Ca3B7C13 (space group Pmm2) by PBEsol => shear modulus 69 GPa, Young modulus 176 GPa
NaPa3O8 (space group Pm-3m), temperature: 300 by Boltzmann equation in r2SCAN => r2SCAN direction-averaged lattice thermal conductivity κL at room temperature 7.9 W m⁻¹ K⁻¹, lattice thermal conductivity along the least conductive direction at room temperature (BTE, r2SCAN) 7.91 W m⁻¹ K⁻¹, ratio of maximum to minimum directional lattice thermal conductivity at room temperature from the Boltzmann transport equation with the r2SCAN functional 1.00, mean relative phonon linewidth at room temperature (BTE, r2SCAN) 2.90 %, relative coherence contribution to the lattice thermal conductivity at room temperature (BTE, r2SCAN) 9.31 %
GaSO3Cl2F (space group Cm) by HSE06 => calculated minimum vertical gap between the valence and conduction bands 5.95 eV
SiCH3 (space group P-3) by r2SCAN+rVV10 => shear modulus 16 GPa, Young modulus 40 GPa
PdSiS (space group P2_13) by G0W0 from r2SCAN => electron Fermi-surface complexity factor from one-shot GW 4.4, minimum eigenvalue of the G0W0 electron effective mass tensor 1.53 m₀, G0W0 electron effective mass along the heaviest direction 1.53 m₀, assured electron complexity factor (G0W0) 4.4, assured electron DOS mass mde from one-shot GW 4.10 m₀
AgIn3 (space group Pm-3m), start: r²SCAN by G0W0 from r2SCAN => τe at 2 eV (G₀W₀) 14.2 fs, inelastic mean free path of electrons at 2 eV from one-shot GW 20.1 nm, hot-hole lifetime at 2 eV (G0W0) 10.3 fs, hole IMFP at 2 eV (G0W0) 13.1 nm, inelastic mean free path of electrons at 5 eV from one-shot GW 4.2 nm
AgSbO3 (space group F-43m), temperature: 300 by Boltzmann equation in r2SCAN => r2SCAN direction-averaged lattice thermal conductivity κL at room temperature 1.57 W m⁻¹ K⁻¹, lattice thermal conductivity along the least conductive direction at room temperature (BTE, r2SCAN) 1.57 W m⁻¹ K⁻¹, ratio of maximum to minimum directional lattice thermal conductivity at room temperature from the Boltzmann transport equation with the r2SCAN functional 1.00, mean relative phonon linewidth at room temperature (r2SCAN) 6.2 %, relative coherence contribution to the lattice thermal conductivity at room temperature (BTE, r2SCAN) 45.16 %
majindeite (Mo3Mg2O8), temperature: 300 by r²SCAN => lattice thermal conductivity along [001] at room temperature obtained by solving the BTE with r2SCAN force constants 12.16 W m⁻¹ K⁻¹
Cd3Se4 (space group P-42_1m) by r2SCAN+rVV10 => atomic volume 26.5 Å³/atom
Mo2Ga3BiLu2O12 (space group I4_1/acd), (110) surface plane by r2SCAN+U => E_surf 2.06 J/m²
W2BaLi2O8 (space group P2_1/c) by HSE06 => calculated bandgap energy 6.53 eV
ThP (space group Fm-3m) by G0W0 from r2SCAN => τe at 2 eV (G₀W₀) 8.9 fs, inelastic mean free path of electrons at 2 eV from one-shot GW 1.5 nm, inelastic mean free path of electrons at 5 eV from one-shot GW 0.4 nm, hot-hole lifetime at 2 eV (G0W0) 13.8 fs, hole IMFP at 2 eV (G0W0) 5.5 nm
ZnTcO3 (space group R3c) by r²SCAN => bulk elastic modulus 219 GPa
Cu2ZrTe2Se (space group C2/m) by r²SCAN => bulk elastic modulus 46 GPa
Ta2PbO6 (space group Pnma), element: Pb by r2SCAN, harmonic => single-axis r.m.s. atomic displacement √⟨u²⟩ of Pb at T = 298 K (r2SCAN meta-GGA) 0.110 Å
K2Se3 (space group Cmc21) by r²SCAN => temperature derivative of the energy gap near 300 K at constant lattice parameters, from r2SCAN lattice dynamics -0.675 meV/K